Calculated properties

| Crystal | System | Method | Electron affinity [eV] |
|---|---|---|---|
| ordered Hf0.5Zr0.5S2 | two-dimensional structure | MS0 | 5.1 |